{"compound": "NaGdTi2O6", "space_group": "Pmn21", "method": "r²SCAN+DMFT at 600 K", "proportion of the DMFT states at the poorer bandgap edge belonging to one kind of magnetic ion [%]": 0.00}
{"compound": "Ti2GeO6", "space_group": "Ibam, no. 72", "method": "r²SCAN+DMFT at 600 K", "proportion of the DMFT states at the poorer bandgap edge belonging to one kind of magnetic ion [%]": 0.00}